Computed values

According to HSE06 on r2SCAN+rVV10 geometries, Sr/W co-substituted Pca2₁ ZrO2 (Sr on 3.12% of cation sites, W on 3.12% of cation sites) (fully relaxed, one Zr30SrWO64 SQS, lowest unconstrained polarization switching pathway found for 32 f.u.) (remark: not checked against measurements) has a switching barrier of 11.5 meV per formula unit.

According to HSE06 on r2SCAN+rVV10 geometries, GaN (wurtzite), Mg content 16.7% and Hf content 16.7% of cation sites ((0001) film, +2% biaxial strain, Ga32Mg8Hf8N48 SQS cell, homogeneous polarization switching via the h-BN-like structure) (remark: not checked against measurements) has a switching barrier of 257.4 meV per formula unit.

According to r2SCAN, Zn/W co-substituted Pca2₁ ZrO2 (Zn on 3.12% of cation sites, W on 3.12% of cation sites) (zero stress, one Zr30ZnWO64 SQS supercell, coherent switching path through the t-phase) (remark: not checked against measurements) has a switching barrier of 32.7 meV per formula unit, an energy of the reversed state relative to the start, with the dopants left in place of -1.3 meV per formula unit and a spontaneous polarization (half the charge switched along c) of 50.0 μC/cm².

At the PBEsol level, GaN (wurtzite), Mg content 16.7% and Zr content 16.7% of cation sites ((0001) film, ε_xx = ε_yy = 0%, single SQS cell (Ga32Mg8Zr8N48), lowest unconstrained switching pathway found, 48 f.u. switched) (remark: not checked against measurements) shows a switching barrier of 85.3 meV per formula unit.

At the HSE06 on r2SCAN+rVV10 geometries level, Pca2₁ Hf0.5Zr0.5O2 with 3.12% Sr on cation sites, compensated by vacancies on 1.56% of O sites ((111) film, ε_xx = ε_yy = +3%, single SQS cell (Zr16Hf15SrO63), lowest unconstrained switching pathway found, 32 f.u. switched) (remark: not checked against measurements; the saddle is unconfirmed) shows a switching barrier of 10.3 meV per formula unit.

At the HSE06 on r2SCAN+rVV10 geometries level, La/Nb co-substituted Pca2₁ ZrO2 (La on 6.25% of cation sites, Nb on 6.25% of cation sites) (0% biaxially strained (001) film, disorder represented by a single Zr28La2Nb2O64 SQS, concerted polarization flip, polar and spacer layers exchanging roles) (remark: not checked against measurements) shows a switching barrier of 21.2 meV per formula unit.

According to PBEsol, Pca2₁ HfO2 with 12.5% Ho on cation sites, compensated by vacancies on 3.12% of O sites (stress-free, single Hf28Ho4O62 special quasirandom structure, collective polarization reversal through the Pbcm intermediate with oxygen crossing the cation planes) (remark: not checked against measurements) has a switching barrier of 176.5 meV per formula unit, an energy of the reversed state relative to the start, with the dopants left in place of 20.6 meV per formula unit and a spontaneous polarization (half the charge switched along c) of 69.7 μC/cm².

According to r2SCAN+rVV10, wurtzite Al0.75Sc0.25N with Zn on 8.33% of the cation sites and Zr on 8.33% of the cation sites (stress-free, one quasi-random Al28Sc12Zr4Zn4N48 cell, uniform polarization reversal through the layered hexagonal structure) (remark: not checked against measurements) has a switching barrier of 80.8 meV per formula unit, an energy of the reversed state relative to the start, with the dopants left in place of 5.2 meV per formula unit and a spontaneous polarization (half the charge switched along c) of 107.9 μC/cm².

According to PBEsol, wurtzite Zn0.67Mg0.33O with Li on 4.17% of the cation sites and compensating vacancies on 2.08% of the O sites (stress-free, one quasi-random Zn30Mg16Li2O47 cell, lowest unconstrained path found for polarization reversal in 48 formula units) (remark: not checked against measurements; its saddle is one of uniform reversal) has a switching barrier of 45.2 meV per formula unit.

At the LDA level, Pca2₁ Hf0.5Zr0.5O2 with 3.12% Be on cation sites, compensated by vacancies on 1.56% of O sites (-2% biaxially strained (001) film, disorder represented by a single Zr16Hf15BeO63 SQS, concerted polarization flip, polar and spacer layers exchanging roles) (remark: not checked against measurements) shows a switching barrier of 48.0 meV per formula unit, an energy of the reversed state relative to the start, with the dopants left in place of 14.6 meV per formula unit and a spontaneous polarization (half the charge switched along c) of 54.6 μC/cm².

According to PBEsol, Ba/Ta co-substituted Pca2₁ ZrO2 (Ba on 3.12% of cation sites, Ta on 6.25% of cation sites) (stress-free, single Zr29Ta2BaO64 special quasirandom structure, collective polarization reversal through the Pbcm intermediate with oxygen crossing the cation planes) (remark: not checked against measurements) has a switching barrier of 119.1 meV per formula unit, an energy of the reversed state relative to the start, with the dopants left in place of 0.3 meV per formula unit and a spontaneous polarization (half the charge switched along c) of 66.0 μC/cm².

At the PBEsol level, Pca2₁ HfO2 with 12.5% Al on cation sites, compensated by vacancies on 3.12% of O sites (film orientation (111), biaxial strain -2%, one Hf28Al4O62 SQS, switching path: uniform, via Pbcm, oxygen through the cation planes) (remark: not checked against measurements; a more distorted form of the stress-free polar phase is lower) shows a switching barrier of 145.5 meV per formula unit, an energy of the reversed state relative to the start, with the dopants left in place of -1.4 meV per formula unit and a spontaneous polarization (half the charge switched along c) of 81.4 μC/cm².

At the r2SCAN level, ZrO2:Se in the polar Pca21 orthorhombic phase, 1.56% anion-site substitution (homogeneous switching, Pca2_1 → Pbcm → Pca2_1 with O crossing the cation planes, stress-free Zr32O63Se cell) (remark: not checked against measurements) shows a switching barrier of 119.8 meV per formula unit, an energy of the reversed state relative to the start, with the dopants left in place of 0.1 meV per formula unit and a spontaneous polarization (half the charge switched along c) of 64.5 μC/cm².

According to r2SCAN, wurtzite GaN containing 16.7 at.% indium relative to total cations ((0001) film, ε_xx = ε_yy = +1%, single SQS cell (Ga40In8N48), lowest unconstrained switching pathway found, 48 f.u. switched) (remark: not checked against measurements) has a switching barrier of 107.3 meV per formula unit.

According to HSE06 on r2SCAN+rVV10 geometries, polar orthorhombic (Pca21) HfO2 with Sc on 6.25% of the cation sites and compensating vacancies on 1.56% of the O sites ((001) film at +1% biaxial strain, one quasi-random Hf30Sc2O63 cell, lowest unconstrained path found for polarization reversal in 32 formula units) (remark: not checked against measurements; the path passes a structure below both polar states) has a switching barrier of 35.5 meV per formula unit.

At the LDA level, polar orthorhombic (Pca21) HfO2 with Sr on 6.25% of the cation sites and compensating vacancies on 3.12% of the O sites ((111) film at 0% biaxial strain, one quasi-random Hf30Sr2O62 cell, uniform polarization reversal with the polar and spacer layers swapping roles) (remark: not checked against measurements) shows a switching barrier of 69.3 meV per formula unit, an energy of the reversed state relative to the start, with the dopants left in place of 58.2 meV per formula unit and a spontaneous polarization (half the charge switched along c) of 49.3 μC/cm².

At the HSE06 on r2SCAN+rVV10 geometries level, wurtzite AlN containing 33.3 at.% yttrium relative to total cations ((0001) film, ε_xx = ε_yy = 0%, single SQS cell (Al32Y16N48), lowest unconstrained switching pathway found, 48 f.u. switched) (remark: not checked against measurements) shows a switching barrier of 22.8 meV per formula unit.

At the LDA level, wurtzite-type Al0.75Sc0.25N doped with hafnium on 2.08% of the cation sites and carbon on 2.08% of the anion sites (zero stress, single Al35Sc12HfCN47 SQS, homogeneous polarization switching via the nonpolar h-BN-like phase) (remark: not checked against measurements) shows a switching barrier of 72.8 meV per formula unit, an energy of the reversed state relative to the start, with the dopants left in place of 1.9 meV per formula unit and a spontaneous polarization (half the charge switched along c) of 113.1 μC/cm².

According to r2SCAN+rVV10, GaN (wurtzite), Zn content 8.33% and Ge content 8.33% of cation sites (fully relaxed, one Ga40Zn4Ge4N48 SQS, lowest unconstrained polarization switching pathway found for 48 f.u.) (remark: not checked against measurements) has a switching barrier of 114.0 meV per formula unit.

At the PBEsol level, Sc/Mo co-substituted Pca2₁ HfO2 (Sc on 6.25% of cation sites, Mo on 3.12% of cation sites) (zero external stress, one special quasi-random Hf29Sc2MoO64 cell, domain-wall-free switching with interchange of the spacer and polar layers) (remark: not checked against measurements; another path to the same state is lower) shows a switching barrier of 79.6 meV per formula unit.

According to LDA, wurtzite GaN with Li on 16.7% of the cation sites and Nb on 16.7% of the cation sites (stress-free, one quasi-random Ga32Li8Nb8N48 cell, lowest unconstrained path found for polarization reversal in 48 formula units) (remark: not checked against measurements) has a switching barrier of 68.5 meV per formula unit.

At the r2SCAN level, Pca2₁ HfO2 with 6.25% Er on cation sites, compensated by vacancies on 1.56% of O sites ((001) film, ε_xx = ε_yy = -2%, single SQS cell (Hf30Er2O63), lowest unconstrained switching pathway found, 32 f.u. switched) (remark: not checked against measurements; the path passes a structure below both polar states) shows a switching barrier of 29.2 meV per formula unit.

According to HSE06 on r2SCAN+rVV10 geometries, AlN (wurtzite), Ca content 16.7% and Ti content 16.7% of cation sites ((0001) film, -3% biaxial strain, Al32Ca8Ti8N48 SQS cell, homogeneous polarization switching via the h-BN-like structure) (remark: not checked against measurements) has a switching barrier of 551.8 meV per formula unit.

At the r2SCAN+rVV10 level, GaN (wurtzite), Zn content 4.17% and Sn content 4.17% of cation sites (zero stress, single Ga44Zn2Sn2N48 SQS, homogeneous polarization switching via the nonpolar h-BN-like phase) (remark: not checked against measurements) shows a switching barrier of 462.3 meV per formula unit, an energy of the reversed state relative to the start, with the dopants left in place of 1.3 meV per formula unit and a spontaneous polarization (half the charge switched along c) of 132.7 μC/cm².

At the HSE06 on r2SCAN+rVV10 geometries level, La/V co-substituted Pca2₁ ZrO2 (La on 3.12% of cation sites, V on 3.12% of cation sites) (stress-free, single Zr30LaVO64 special quasirandom structure, collective polarization reversal through the Pbcm intermediate with oxygen crossing the cation planes) (remark: not checked against measurements) shows a switching barrier of 157.5 meV per formula unit.

According to LDA, polar orthorhombic (Pca21) ZrO2 with Gd on 12.5% of the cation sites and F on 6.25% of the anion sites (stress-free, one quasi-random Zr28Gd4O60F4 cell, lowest unconstrained path found for polarization reversal in 32 formula units) (remark: not checked against measurements) has a switching barrier of 36.1 meV per formula unit.

According to LDA, polar orthorhombic (Pca21) Hf0.5Zr0.5O2 with Sc on 6.25% of the cation sites and H on 3.12% of the anion sites (stress-free, single Hf15Zr15Sc2O62H2 special quasirandom structure, collective polarization reversal through the Pbcm intermediate with oxygen crossing the cation planes) (remark: not checked against measurements) has a switching barrier of 140.7 meV per formula unit, an energy of the reversed state relative to the start, with the dopants left in place of 1.0 meV per formula unit and a spontaneous polarization (half the charge switched along c) of 65.8 μC/cm².

At the r2SCAN+rVV10 level, Ca/Ta co-substituted Pca2₁ HfO2 (Ca on 6.25% of cation sites, Ta on 12.5% of cation sites) (zero external stress, one special quasi-random Hf26Ta4Ca2O64 cell, domain-wall-free switching with interchange of the spacer and polar layers) (remark: not checked against measurements) shows a switching barrier of 69.5 meV per formula unit, an energy of the reversed state relative to the start, with the dopants left in place of 4.4 meV per formula unit and a spontaneous polarization (half the charge switched along c) of 53.5 μC/cm².

At the r2SCAN+rVV10 level, Sr/W co-substituted Pca2₁ Hf0.5Zr0.5O2 (Sr on 3.12% of cation sites, W on 3.12% of cation sites) (stress-free, single Hf15Zr15SrWO64 special quasirandom structure, collective polarization reversal through the Pbcm intermediate with oxygen crossing the cation planes) (remark: not checked against measurements) shows a switching barrier of 141.6 meV per formula unit, an energy of the reversed state relative to the start, with the dopants left in place of 2.0 meV per formula unit and a spontaneous polarization (half the charge switched along c) of 67.7 μC/cm².

At the HSE06 on r2SCAN+rVV10 geometries level, Pca2₁ ZrO2 with 6.25% La on cation sites, compensated by vacancies on 1.56% of O sites (film orientation (001), biaxial strain -1%, one Zr30La2O63 SQS, switching path: uniform, via Pbcm, oxygen through the cation planes) (remark: not checked against measurements) shows a switching barrier of 148.3 meV per formula unit.

At the r2SCAN+rVV10 level, polar orthorhombic (Pca21) Hf0.5Zr0.5O2 with Y on 12.5% of the cation sites and compensating vacancies on 3.12% of the O sites ((001) film at +2% biaxial strain, one quasi-random Hf14Zr14Y4O62 cell, uniform polarization reversal with oxygen crossing the cation planes, through Pbcm) (remark: not checked against measurements) shows a switching barrier of 172.9 meV per formula unit, an energy of the reversed state relative to the start, with the dopants left in place of 22.0 meV per formula unit and a spontaneous polarization (half the charge switched along c) of 70.3 μC/cm².

According to r2SCAN+rVV10, cation-deficient wurtzite ZnO with 4.17% of cation sites vacant to compensate Ga on 8.33% of cation sites (zero stress, single Zn42Ga4O48 SQS, homogeneous polarization switching via the nonpolar h-BN-like phase) (remark: not checked against measurements) has a switching barrier of 81.3 meV per formula unit and an energy of the reversed state relative to the start, with the dopants left in place of 1.1 meV per formula unit.